Compound	Space group	System	Theory	300 K Seebeck coefficient when doped to 1e+18 carriers per cubic centimeter [μV K⁻¹]	300 K Seebeck coefficient when doped to 1e+19 carriers per cubic centimeter [μV K⁻¹]	300 K Seebeck coefficient when doped to 1e+20 carriers per cubic centimeter [μV K⁻¹]
Sr3CaSn4O12	#6	mobile electrons	HSE06+SOC	-360	-174	-50